crystal & system & functional & remark & result \\
\hline
Mg-doped polar orthorhombic Hf$_{0.75}$Zr$_{0.25}$O$_{2}$ (Pca2₁) with Mg on 6.25% of cation sites and charge-compensating vacancies on 3.12% of O sites & unstressed, one Hf$_{23}$Zr$_{7}$Mg$_{2}$O$_{62}$ special quasi-random structure, single-domain, long axis labelled 1, positive 3 along the polarization relative to the fluorite parent phase & HSE06 & not checked against measurements & piezoelectric constant d33 -0.8 pm/V; piezoelectric constant d31 -2.2 pm/V; piezoelectric constant d32 -1.7 pm/V; piezoelectric constant d15 -1.0 pm/V; piezoelectric constant d24 6.8 pm/V; piezoelectric constant d33,f of a clamped film (along c) -1.86 pm/V \\
Be and Zr co-doped wurtzite GaN (4.17% and 4.17% of cation sites, respectively) & fully relaxed, single Ga$_{44}$Be$_{2}$Zr$_{2}$N$_{48}$ SQS, single domain & r2SCAN+rVV10 & this method missed its lab check & piezoelectric constant d33 3.2 pm/V; piezoelectric constant d31 -1.6 pm/V; piezoelectric constant d15 -3.2 pm/V; piezoelectric constant d33,f of a clamped film (along c) 2.30 pm/V \\
polar orthorhombic ZrO$_{2}$ (space group Pca2_1) with 6.25% of the cations replaced by Mg and 12.5% by Ta & unstressed, one Zr$_{26}$Ta$_{4}$Mg$_{2}$O$_{64}$ special quasi-random structure, single-domain, long axis labelled 1, positive 3 along the polarization relative to the fluorite parent phase & GGA-PBEsol & not checked against measurements & piezoelectric constant d33 -2.5 pm/V; piezoelectric constant d31 -4.1 pm/V; piezoelectric constant d32 -2.7 pm/V; piezoelectric constant d15 -3.5 pm/V; piezoelectric constant d24 10.1 pm/V; piezoelectric constant d33,f of a clamped film (along c) -4.51 pm/V \\
Sc- and F-doped o-Hf$_{0.5}$Zr$_{0.5}$O$_{2}$ (Pca2₁), Sc on 3.12% of cation sites and F on 1.56% of anion sites & unstressed, one Zr$_{16}$Hf$_{15}$ScO$_{63}$F special quasi-random structure, single-domain, long axis labelled 1, positive 3 along the polarization relative to the fluorite parent phase & r²SCAN & not checked against measurements & piezoelectric constant d33 -1.6 pm/V; piezoelectric constant d31 -3.6 pm/V; piezoelectric constant d32 -2.3 pm/V; piezoelectric constant d15 -3.5 pm/V; piezoelectric constant d24 7.2 pm/V; piezoelectric constant d33,f of a clamped film (along c) -3.35 pm/V \\
C-substituted o-HfO$_{2}$ (Pca2₁, polar) with C on 3.12% of anion sites and compensating vacancies on 3.12% of O sites & no applied stress, Hf$_{32}$C$_{2}$O$_{60}$ model cell, single-domain crystal, axis convention: 1 the longest axis, 3 parallel to P on the fluorite-referenced branch & LDA & not checked against measurements & piezoelectric constant d33 -2.7 pm/V; piezoelectric constant d31 -1.0 pm/V; piezoelectric constant d32 -1.5 pm/V; piezoelectric constant d15 0.5 pm/V; piezoelectric constant d24 8.5 pm/V; piezoelectric constant d33,f of a clamped film (along c) -3.62 pm/V \\
wz-Zn$_{0.67}$Mg$_{0.33}$O with Si and compensating vacancies on 2.08% and 2.08% of the cation lattice sites, respectively & fully relaxed, single Zn$_{30}$Mg$_{16}$SiO$_{48}$ SQS, single domain & r2SCAN+rVV10 & this method missed its lab check & piezoelectric constant d33 16.8 pm/V; piezoelectric constant d31 -7.8 pm/V; piezoelectric constant d15 -11.7 pm/V; piezoelectric constant d33,f of a clamped film (along c) 8.18 pm/V \\
polar orthorhombic HfO$_{2}$ (space group Pca2_1) with 6.25% of the cations replaced by Mg and 6.25% by Mo & unstressed, one Hf$_{28}$Mg$_{2}$Mo$_{2}$O$_{64}$ special quasi-random structure, single-domain, long axis labelled 1, positive 3 along the polarization relative to the fluorite parent phase & r2SCAN+rVV10 & not checked against measurements & piezoelectric constant d33 -2.1 pm/V; piezoelectric constant d31 -5.3 pm/V; piezoelectric constant d32 -1.7 pm/V; piezoelectric constant d15 -4.0 pm/V; piezoelectric constant d24 7.6 pm/V; piezoelectric constant d33,f of a clamped film (along c) -4.00 pm/V \\
Ag-doped polar orthorhombic HfO$_{2}$ (Pca2₁) with Ag on 6.25% of cation sites and charge-compensating vacancies on 4.69% of O sites & unstressed, one Hf$_{30}$Ag$_{2}$O$_{61}$ special quasi-random structure, single-domain, long axis labelled 1, positive 3 along the polarization relative to the fluorite parent phase & LDA & not checked against measurements; uncertain, as one strain is very soft & piezoelectric constant d33 -3.9 pm/V; piezoelectric constant d31 24.1 pm/V; piezoelectric constant d32 -10.0 pm/V; piezoelectric constant d15 38.3 pm/V; piezoelectric constant d24 46.6 pm/V \\
polar orthorhombic ZrO$_{2}$ (space group Pca2_1) with 3.12% of the cations replaced by Ga and 3.12% by V & unstressed, one Zr$_{30}$GaVO$_{64}$ special quasi-random structure, single-domain, long axis labelled 1, positive 3 along the polarization relative to the fluorite parent phase & r²SCAN & not checked against measurements & piezoelectric constant d33 -2.0 pm/V; piezoelectric constant d31 -7.8 pm/V; piezoelectric constant d32 -2.8 pm/V; piezoelectric constant d15 -8.5 pm/V; piezoelectric constant d24 11.0 pm/V; piezoelectric constant d33,f of a clamped film (along c) -4.69 pm/V \\
polar orthorhombic (Pca21) Hf0.5Zr0.5O2 with Gd on 12.5% of the cation sites, Si on 6.25% of the cation sites and compensating vacancies on 3.12% of the O sites & stress-free, one quasi-random Hf13Zr13Gd4Si2O62 cell, single domain, axis 1 the long one and 3 along the polarization as counted from fluorite & r2SCAN+rVV10 & not checked against measurements; a more distorted form of the stress-free polar phase is lower & piezoelectric constant d33 -2.4 pm/V; piezoelectric constant d31 -1.5 pm/V; piezoelectric constant d32 -1.5 pm/V; piezoelectric constant d15 0.3 pm/V; piezoelectric constant d24 9.4 pm/V; piezoelectric constant d33,f of a clamped film (along c) -3.35 pm/V \\
polar orthorhombic HfO$_{2}$ (space group Pca2_1) with 3.12% of the cations replaced by La and 3.12% by P & unstressed, one Hf$_{30}$LaPO$_{64}$ special quasi-random structure, single-domain, long axis labelled 1, positive 3 along the polarization relative to the fluorite parent phase & GGA-PBEsol & not checked against measurements & piezoelectric constant d33 -1.4 pm/V; piezoelectric constant d31 -3.7 pm/V; piezoelectric constant d32 -1.8 pm/V; piezoelectric constant d15 -2.0 pm/V; piezoelectric constant d24 8.5 pm/V; piezoelectric constant d33,f of a clamped film (along c) -3.27 pm/V \\
polar o-phase HfO$_{2}$ (Pca2_1) doped with Sr on 3.12% of cation sites, with 1.56% of the O sites vacant for charge compensation and a further 3.12% vacant uncompensated & unstressed, one Hf$_{31}$SrO$_{61}$ special quasi-random structure, single-domain, long axis labelled 1, positive 3 along the polarization relative to the fluorite parent phase & r2SCAN+rVV10 & not checked against measurements & piezoelectric constant d33 -2.9 pm/V; piezoelectric constant d31 -1.9 pm/V; piezoelectric constant d32 -2.1 pm/V; piezoelectric constant d15 -2.4 pm/V; piezoelectric constant d24 5.9 pm/V; piezoelectric constant d33,f of a clamped film (along c) -4.15 pm/V \\